## MgIn2HfO6 (R3, rhombohedral), -4.5% strain applied along the [11-20] axis
hybrid DFT (HSE06) results
unit-cell parameter a: 5.409 Å
lattice constant c: 14.60 Å
ρ_calc: 7.369 g/cm3
mean nearest-neighbour distance: 2.045 Å
shortest Mg–X distance (X in the first shell): 2.016 Å
largest Mg–ligand distance in the first coordination shell: 2.288 Å

## KLiS (P4/nmm)
DFT-PBEsol results
unit-cell parameter a: 4.272 Å
lattice constant c: 6.911 Å
ρ_calc: 2.057 g/cm3
mean nearest-neighbour distance: 2.727 Å
average distance d_avg from S to the 4 nearest atoms: 2.502 Å
experiment: a = 4.318, c = 6.962 Å (anti-PbFCl)